{"formula": "clean W(110) surface", "case": "reaction MoO2(acac)2 → C10H13MoO6* + H* (by C-H scission; MoO2(acac)2 = bis(acetylacetonato)dioxomolybdenum) at a full inhibitor layer of (dimethylamino)trimethylsilane (bound by SiMe3(NMe2) → SiC5H14N* + ½ H2; 2.0 per nm²), 1.48 nm² cell, gas at 10 Pa", "xc": "transition-state theory on optB88-vdW//r2SCAN+rVV10", "remark": "not checked against measurements; assumes that the H is carried off; with estimated vibrations", "log10 of the net rate per site in s⁻¹, ignoring competing reactions (150 °C)": -18.1, "log10 of the net rate per site in s⁻¹, ignoring competing reactions (250 °C)": -12.2, "log10 of the net rate per site in s⁻¹, ignoring competing reactions (350 °C)": -8.1}
{"formula": "a-HfO2 slab with 6.7 surface OH per nm²", "case": "reaction O-H* + Si3H8 → O-SiH2(SiH3)* + SiH4, 1.19 nm² cell, gas at 10 Pa", "xc": "transition-state theory on HSE06-D3(BJ)//r2SCAN+rVV10", "remark": "r2SCAN+rVV10 missed its lab check on sticking probabilities; one patch of a glass that a learned potential made; with estimated vibrations", "log10 of the net rate per site in s⁻¹, ignoring competing reactions (150 °C)": -2.9, "log10 of the net rate per site in s⁻¹, ignoring competing reactions (250 °C)": -2.8, "log10 of the net rate per site in s⁻¹, ignoring competing reactions (350 °C)": -2.7, "log10 of the net rate per site in s⁻¹, ignoring competing reactions (450 °C)": -2.6}
{"formula": "clean TiN(100)", "case": "reaction [C2H5S]* + Ru(EtCp)2 → EtCp* + [C2H5S]Ru(EtCp) (Ru(EtCp)2 = bis(ethylcyclopentadienyl)ruthenium) at a full inhibitor layer of diethyl sulfide (bound by Et2S → C2H5S* + C2H5*; 2.2 per nm²), 1.78 nm² cell, gas at 10 Pa", "xc": "transition-state theory on rev-vdW-DF2//r2SCAN+rVV10", "remark": "not checked against measurements; an unconfirmed saddle; the product can fall back, so it assumes a further step that takes 1 s; the separated products may be too high; with estimated vibrations", "log10 of the net rate per site in s⁻¹, ignoring competing reactions (150 °C)": -22.8, "log10 of the net rate per site in s⁻¹, ignoring competing reactions (250 °C)": -20.6, "log10 of the net rate per site in s⁻¹, ignoring competing reactions (350 °C)": -16.9}
{"formula": "amorphous SiO2 with 4.1 OH per nm²", "case": "reaction O-H* + Ru(tmm)(CO)3 → O-Ru(CO)3(tmm·H)* (Ru(tmm)(CO)3 = tricarbonyl(trimethylenemethane)ruthenium) at a full inhibitor layer of (dimethylamino)dimethyl(octyl)silane (bound by SiMe2(nOct)(NMe2) + H* → SiC10H23* + C2H7N; 2.8 per nm²), 1.45 nm² cell, gas at 10 Pa", "xc": "transition-state theory on HSE06-D3(BJ)//r2SCAN+rVV10", "remark": "not checked against measurements; from a constrained structure, not a true saddle; one patch of a glass that a learned potential made; the final products' energy is unknown; the slab has a lower form; with estimated vibrations", "log10 of the net rate per site in s⁻¹, ignoring competing reactions (150 °C)": -46.0, "log10 of the net rate per site in s⁻¹, ignoring competing reactions (250 °C)": -37.6, "log10 of the net rate per site in s⁻¹, ignoring competing reactions (350 °C)": -31.8}
{"formula": "clean Cu(111) surface", "case": "reaction MoO2(acac)2 → MoO2(acac)* + acac* (MoO2(acac)2 = bis(acetylacetonato)dioxomolybdenum), 1.48 nm² cell, gas at 10 Pa", "xc": "transition-state theory on rev-vdW-DF2//r2SCAN+rVV10", "remark": "this method missed its lab check on sticking probabilities; a higher saddle may lie on the way; crowded by its periodic images; the product can fall back, so it assumes a further step that takes 1 s; the saddle may be that of another motion; with estimated vibrations", "log10 of the net rate per site in s⁻¹, ignoring competing reactions (150 °C)": -7.1, "log10 of the net rate per site in s⁻¹, ignoring competing reactions (250 °C)": -8.4, "log10 of the net rate per site in s⁻¹, ignoring competing reactions (350 °C)": -9.8, "log10 of the net rate per site in s⁻¹, ignoring competing reactions (450 °C)": -10.7}